Calculated properties

V5Rh6Zn (space group Immm) / r²SCAN / minimum vanadium–rhodium bond distance d_min 2.51 Å / minimum rhodium–zinc bond distance d_min 2.55 Å / minimum V–V interatomic distance 2.64 Å
CsAgCmSe3 (space group Cmcm) / r2SCAN+rVV10 / minimum silver–selenium bond distance d_min 2.58 Å / dNN(Cm–Se) 2.89 Å / minimum cesium–selenium bond distance d_min 3.60 Å
TcAgRbF6 (space group P-31c) / r²SCAN / minimum technetium–fluorine bond distance d_min 1.95 Å / minimum silver–fluorine bond distance d_min 2.52 Å / minimum rubidium–fluorine bond distance d_min 2.78 Å
SrZrN2 (space group I-42d) / r²SCAN / minimum zirconium–nitrogen bond distance d_min 2.08 Å / minimum strontium–nitrogen bond distance d_min 2.59 Å
Bi2Y4N (space group I4/mmm) / r2SCAN+rVV10 / minimum yttrium–nitrogen bond distance d_min 2.33 Å / minimum yttrium–bismuth bond distance d_min 3.16 Å
Nb6Li3O11 (space group P-3m1) / r²SCAN / minimum niobium–oxygen bond distance d_min 1.99 Å / minimum lithium–oxygen bond distance d_min 2.01 Å
Al2CuRu (space group Cmme) / r²SCAN / minimum Al–Al interatomic distance 2.54 Å / minimum Cu–Cu interatomic distance 2.54 Å / minimum ruthenium–aluminum bond distance d_min 2.54 Å
Ba8Fe3N8 (space group C2/m) / r²SCAN / minimum iron–nitrogen bond distance d_min 1.71 Å / minimum barium–nitrogen bond distance d_min 2.59 Å
CaZn2As2O8 (space group P-1) / r²SCAN / minimum arsenic–oxygen bond distance d_min 1.66 Å / minimum zinc–oxygen bond distance d_min 1.92 Å / minimum calcium–oxygen bond distance d_min 2.32 Å
Nb2Pd8Ge (space group Immm) / r²SCAN / minimum palladium–germanium bond distance d_min 2.36 Å / minimum Pd–Pd interatomic distance 2.67 Å / minimum niobium–palladium bond distance d_min 2.74 Å
MgK2O2 (space group Ibam) / r²SCAN / minimum magnesium–oxygen bond distance d_min 1.99 Å / minimum potassium–oxygen bond distance d_min 2.63 Å
FeTiF6 (space group Immm) / r2SCAN+U / minimum titanium–fluorine bond distance d_min 1.87 Å / minimum iron–fluorine bond distance d_min 2.04 Å